Computed values

formula & symmetry & case & functional & remark & ionisation energy of the most stable surface (G₀W₀) [eV] & depth of the G0W0 quasiparticle conduction band edge below the vacuum level [eV] \\
\hline
Hg2(S2)(SO4) & P21/m & (10-1) surface plane & band alignment in G0W0 (on r²SCAN's bands) & the crystal distorts in a learned potential & 8.34 & 4.69 \\